DFT results

low-density amorphous structure of InGaZnO4 at 5.53 grams per cubic centimetre, In atom (bonded to 7 O; to 6 O without the defect; 3.11 Å from the defect) at interstitial H (charge +1; as a hydroxyl; nearest metals Zn at 2.5 Å, In at 2.6 Å, In at 2.6 Å, In at 2.7 Å and Ga at 2.9 Å) | LAK on r2SCAN geometries (remark: such values missed their lab check, which had only other elements; a learned potential made the glass) | ¹¹⁵In nuclear quadrupole coupling constant (C_Q): 215 MHz
a-In2O3, In atom (bonded to 6 O; 3.40 Å from the defect) at interstitial H (charge -1; as H on metal; nearest metals In at 1.8 Å, In at 2.0 Å, In at 3.1 Å, In at 3.4 Å and In at 3.4 Å) | r2SCAN (remark: such values missed their lab check, which had only other elements; a learned potential made the glass; usually not the lowest form at this charge; includes a lasting rearrangement of the glass) | ¹¹⁵In nuclear quadrupole coupling constant (C_Q): 76 MHz | EFG asymmetry parameter η: 0.45